DFT results

* ordered In$_{0.25}$Al$_{0.75}$As [P$\bar{4}$3m], Na dopant on an Al site (NaAl), an ordered alloy: DD-RSH-CAM (remark: this charge state isn't settled) distance from the Na atom to its nearest neighbour, Al (charge +4) 2.70 Å, displacement of the Na atom from the lattice site (charge +4) 2.51 Å, distance from the Na atom to its nearest neighbour, As (charge +1) 2.79 Å, displacement of the Na atom from the lattice site (charge +1) 0.08 Å